DFT results

We ran PET-MAD-S 1.6+D3(BJ) (machine-learned potential) on RaMgPH in P3m1 (-1% biaxial strain in the (0001) plane) (remark: without LO-TO splitting) and found that its maximum zone-center phonon frequency (no LO-TO splitting) is 1078 cm-1.

We ran PET-OMat-S (machine-learned potential) on Ag4Zn2InGa in Cmmm (remark: without LO-TO splitting) and found that its maximum zone-center phonon frequency (no LO-TO splitting) is 156 cm-1.